DFT results

amorphous InGaZnO4 (cooled at 3 K/ps), O atom (of a hydroxyl; neighbours Ga at 1.90 Å (which has 4 O), Ga at 2.03 Å (5 O); H at 0.978 Å; 0.98 Å from the defect) at interstitial H (charge +1; as a hydroxyl; nearest metals Ga at 2.3 Å, Ga at 2.4 Å, In at 2.6 Å, Ga at 3.0 Å and Ga at 3.0 Å) by HSE06 ΔSCF on r2SCAN geometries (remark: a learned potential made the glass; without the cell's charged background, about 0.2 eV higher per unit of positive charge) -> ΔEB(O 1s) with respect to the pristine-film O average 1.35 eV
a-In–Ga–Zn–O with cation ratio In:Ga:Zn = 4:1:1, H atom (neighbours Zn at 1.76 Å (which has 4 O), In at 2.07 Å (5 O), In at 2.07 Å (5 O); nearest O at 2.58 and 2.72 Å) at an O vacancy holding one H (charge -1; as H on metal; the missing O was bonded to 3 In and 1 Zn; nearest metals Zn at 1.6 Å, In at 2.1 Å, In at 2.2 Å, In at 3.6 Å and In at 3.7 Å) by r²SCAN (remark: such values missed their lab check, which had only other elements; a learned potential made the glass; it may ionize in a larger cell; metals trap two of the electrons, and in HSE06 such forms are almost never as stable as charge +1; includes a lasting rearrangement of the glass) -> nuclear quadrupole coupling constant C_Q of ²H -0.027 MHz, EFG tensor asymmetry 0.66
ZnEt2 adsorbed on fluorinated monoclinic HfO2(001), with 7.6 bridging F per nm², coverage 0.95 per nm², intact by r2SCAN+rVV10 (remark: one of several forms of this termination; the surface is metastable, as it has a lower form) -> deformation energy of the substrate 0.36 eV, molecular deformation energy on adsorption 0.46 eV, adsorbate-surface interaction energy relative to the deformed fragments -2.09 eV, non-local dispersion part of the adsorption energy -0.52 eV
α-quartz SiO2 in P3221, N on O's site next to interstitial F, charge -1, spin 1/2, about C1 symmetry, nucleus: F with 1 Si at 1.72 Å, part of the defect, 2.22 Å from the atom with the most spin by PBEsol on HSE06 geometries -> net unpaired spin inside the atomic Voronoi polyhedron 0.111 electrons
Ge(100)-(2×1), with one H on each dimer atom, etch step (*Ge)2(*GeH)GeF + HF(g) + NH3(g) → (*Ge)2GeF2 + *GeH2 + NH3(g) (HF breaking the Ge-Ge dimer bond, with NH3 as the proton's relay), 1.28 nm² cell by rev-vdW-DF2//r2SCAN+rVV10 (remark: r2SCAN+rVV10 missed its lab check on barriers) -> activation energy from the adsorbed state 0.66 eV, ETS (relative to separated reactants) -0.40 eV, ΔE‡_rev (adsorbed products → TS) 0.40 eV, overall barrier height (greatest energy of any state above any preceding one, desorption steps included) 0.66 eV
Ta(NMe2)5 adsorbed on AlN(0001), with NH2 on three in four of the top Al atoms and NH3 on the rest, coverage 1.00 per nm², intact by r2SCAN+rVV10 (remark: the slab has an unscreened polarization field) -> adsorbate net charge from Bader analysis 0.00 e, change in vacuum level on adsorption -0.31 eV
Ir in Fm-3m, suspended (111)-oriented film, 3.11 nm in thickness,, 14 atomic layers by PBEsol + non-self-consistent spin-orbit coupling on rescaled r2SCAN geometries -> Fermi-level DOS per atom 1.01 states/(eV atom)
gas-phase reaction RuCl2 → RuCl + Cl by a collision-limit estimate on CCSD(T)//PBE0-D3(BJ) (remark: not checked against measurements; spin-orbit coupling is treated only roughly; the program warned about an electronic state) -> upper-bound log10 k(p→∞) at 200 °C, with k in s⁻¹ -28.3, upper-bound log10 k(p→∞) at 300 °C, with k in s⁻¹ -20.5, upper-bound log10 k(p→∞) at 400 °C, with k in s⁻¹ -15.0
gaseous SiEt(OMe), name: ethyl(methoxo)silicon by ωB97X-D3(BJ) -> center–ligand internuclear distance R(Si–C) 1.893 Å, d(Si–O) 1.655 Å, angle subtended at Si by C and O 99 deg
polar o-phase of ZrO2 (space group Pca2_1) doped with V at 12.5% of cation sites and charge-balanced by vacancies on 3.12% of cation sites, stress-free, one quasi-random Zr27V4O64 cell by PBEsol -> average clamped static dielectric constant 31.1, static dielectric constant along the long a axis at fixed strain 24.3, κ along b (static, fixed strain) 31.9, ε33^S (static, polar axis c) 37.1
HfZrO4 in Pc, interstitial H, polar orthorhombic phase, Hf and Zr in alternate (001) planes, charge +1 by r²SCAN (remark: such values missed their lab check) -> initial-state O 1s BE shift vs. pristine bulk (one atom, 3.3 Å from defect center) 0.15 eV, initial-state O 1s BE shift vs. pristine bulk (one atom, 3.7 Å from defect center) 0.23 eV, initial-state O 1s BE shift vs. pristine bulk (one atom, 4.0 Å from defect center) 0.27 eV, initial-state O 1s core-level binding-energy shift relative to the perfect crystal (single atom 4.2 Å from the defect center, lower value of the 2 inequivalent sites at that distance) 0.21 eV, O 1s BE(defective) − BE(pristine), initial state only, single atom, higher-valued of 2 kinds of site at 4.2 Å from the defect centre 0.29 eV, initial-state O 1s BE shift vs. pristine bulk (one atom, 4.5 Å from defect center) 0.24 eV
gas-phase atomization of BBr to B + Br by ωB97M-V//ωB97X-D3(BJ) (remark: not checked against measurements) -> bond dissociation energy (BDE) at 0 K 4.37 eV
PdZr2H2 in I4/mmm, r2SCAN structure by r2SCAN + Boltzmann transport with a constant mean free path (remark: not checked against measurements) -> orbital MR (B ⊥ I, Bλ = 100 T nm, three-axis average) 1.2 %, orbital MR (B ⊥ I, Bλ = 1000 T nm, three-axis average) 38 %, longitudinal orbital magnetoresistance Δρ/ρ at Bℓ = 100 T nm, averaged over three axes 0.52 %, longitudinal orbital magnetoresistance Δρ/ρ at Bℓ = 1000 T nm, averaged over three axes 13 %
an extra Cu atom in amorphous SiO2 with one OH group to six Si, mean over cells' lowest sites by DD-PBE0 on r2SCAN geometries (remark: not checked against measurements; the glass is a bond-switching model) -> (2+/+) CTL above the VBM 3.77 eV, (+/−) CTL above the VBM 7.11 eV
wet-etch step in which aqueous H3PO4 breaks the Si-O bond of SiH2(OSiH3)-OSiH3 (a cluster representing HSQ), 3 further explicit waters, etchant at 1 mol/L, associative path by r2SCAN-D4/SMD//B3LYP-D4 (remark: this method missed its lab check; in ωB97M-V/SMD it lies below a neighboring minimum, so is no barrier from that side) -> ΔG(separated reactants → Si-O cleavage TS3) at 25 °C 55.5 kJ/mol
gas-phase ion-pair formation e⁻ + SiH3(NMe2) → SiH2(NMe2)⁺ + H⁻ + e⁻ by r2SCAN-D4//ωB97X-D3(BJ) (remark: not checked against measurements) -> thermochemical reaction threshold ΔE(0 K) 9.29 eV